{"compound": "GeTe4V", "space_group": "Cmc21", "method": "r2SCAN+rVV10", "magnetic moment [μB per atom]": 0.00}
{"compound": "AlCuTm", "space_group": "P-62m", "method": "r2SCAN meta-GGA", "interband part of Im ε(ω) at a photon energy of 3 eV": 13, "interband part of Im ε(ω) at a photon energy of 5 eV": 6.7}
{"compound": "CdClTeTl", "space_group": "P3m1", "method": "r2SCAN+rVV10", "basal-plane hole effective mass [m₀]": 1.3, "mh* along c [m₀]": 0.91}
{"compound": "CY2", "space_group": "P63/mmc", "method": "r2SCAN meta-GGA", "magnetic moment [μB per atom]": 0.11}